Simulation summary

When Y₂La₃Mg in P4/mmm is calculated with rev-vdW-DF2, the E_form is -0.01 eV atom⁻¹.